DFT results

Formula; Space group; Case; Theory; Remark; Result
trigonal Mg3Cd3Se4Te2; P3m1; As-for-Te substitution (next to 4 Cd), site fraction 1/8; r²SCAN; -; "lattice constant a 4.355 angstrom; unit-cell parameter c 21.51 angstrom; mean distance between the dopant and its 4 nearest neighbours 2.599 angstrom; ΔV_atom/V_atom -1.106 %"
chalcopyrite CuInTe2; -; Ti-for-Cu substitution, site fraction 1/8; r²SCAN; doubtful: the moment doesn't fit the electron count, so bands are partly filled on this k-mesh; "net spin magnetization integrated over the cell 2.19 Bohr magnetons; maximum local spin moment 1.487 Bohr magnetons"
cubic HfRuFeGa(110); F-43m; t_film = 8.6 Å; PBEsol; -; surface energy per unit area 2.19 J/m2
Zn2PBr; I-42d; neutral Zn vacancy, 32-atom cell, from the pure elements; r²SCAN; -; formation energy E_f 1.67 eV
rhombohedral Ta3TiC4(11-20); R-3m; t_film = 6.2 Å; r²SCAN; -; "average nearest-neighbor distance 2.096 angstrom; slab thickness between the outermost nuclei 4.742 angstrom; min. internuclear distance 2.043 angstrom"
rhombohedral TaNiSi; R-3m; Al-for-Si substitution, site fraction 1/8; r2SCAN+SOC; -; ΔE_sub 0.14 eV
Sc5Ag4Si; P4/mmm; -; HSE06; -; atomic volume 19.7 A^3/atom
orthorhombic PtSi; -; Rh-for-Pt substitution, Rh doping level: 25%; rev-vdW-DF2; -; electronic DOS in a window of about ±0.4 eV centered on the Fermi energy 0.236 states/eV per atom
monoclinic Ti3Co2Pd2As4; Pm; Ir-for-Pd substitution (10-fold site), site fraction 1/6; HSE03; -; electronic DOS in a window of about ±0.4 eV centered on the Fermi energy 0.427 states/eV per atom
TaPt5; -; thin film exposing the (110) face, ~14 Å slab cut parallel to {311} of the cubic parent structure, with Ni occupying the outermost Pt sites; HSE06; -; calculated bandgap 0.00 eV
monoclinic MoGe2O6(001); C2/c; t_film = 7.9 Å; SevenNet-l3i5 (machine-learned potential); -; surface energy per unit area 0.92 J/m2
tetragonal La10Ag8ZnCu; I4/mmm; -; MACE-MPA-0 (machine-learned potential); -; bulk modulus 47 GPa
monoclinic Sr2GeO4; P2_1/c; Rb-for-Sr substitution (8-fold site), site fraction 1/8; DD-RSH-CAM; doubtful; calculated maximum gap around the Fermi energy 4.820 eV
orthorhombic WCo5Pt6; Cmmm; -; PBEsol; -; "electronic DOS in a window of about ±0.4 eV centered on the Fermi energy 1.105 states/eV per atom; spin polarization P close to the Fermi level -51.82 %; Hill shear modulus 133.5 GPa; Young's modulus E in the Hill approximation 342.4 GPa; maximum local spin moment 1.853 Bohr magnetons; polycrystalline Poisson's ratio ν (Hill average) 0.282"
rhombohedral Sr2Al3Sn; R-3m; Ca-for-Sr substitution, site fraction 1/8; SG4; -; ΔE_sub -0.03 eV
inverse Heusler Mn2CoGe; F-43m; Pb-for-Co substitution, site fraction 1/8; PBEsol; doubtful; "lattice constant a 5.763 angstrom; mean distance between the dopant and its 8 nearest neighbours 2.667 angstrom; ΔV_atom/V_atom 6.243 %"
Sn6SiO8; F-43m; Re substituting for Sn, 8.33% Re; HSE06; -; "calculated maximum gap around the Fermi energy 0.753 eV; calculated E_gap (HOMO-LUMO) 0.753 eV; net spin magnetization integrated over the cell 1 Bohr magnetons; maximum local spin moment 0.957 Bohr magnetons"
Y2SiSe; I41/amd; (001) surface, 8.6 Å film; HSE06; doubtful: it includes the strain energy of another functional's geometry; surface energy per unit area 0.73 J/m2
LaPdGaAl2; -; (100) film, about 9 Å thick ({100} on the underlying tetragonal axes); PBEsol; -; E_vac − EF 3.92 eV
Zn2CdIn3P3Se3; Cm; -; PBEsol; -; "longitudinal wave velocity of the polycrystalline aggregate 4.411 km s⁻¹; transverse wave speed cT in a polycrystalline solid 2.314 km s⁻¹; Debye temperature ΘD from the average sound velocity 263.9 K"
triclinic Y6BiP2Te3; P-1; neutral missing Y atom (next to 1 Bi, 2 P and 3 Te), 36-atom supercell; r²SCAN; -; "average outward displacement of the defect's nearest neighbors 0.018 angstrom; largest atomic shift in the host crystal 0.154 angstrom"
HfPd2Au; P4/mmm; -; PBEsol; -; atomic volume 16.6 A^3/atom
WMoVSe6; -; freestanding sheet; PBEsol; -; conduction band minimum below the vacuum level 5.31 eV
hexagonal ordered Zr3Ga0.5Al0.5; P-6m2; -; optB86b-vdW; -; electronic DOS in a window of about ±0.4 eV centered on the Fermi energy 0.922 states/eV per atom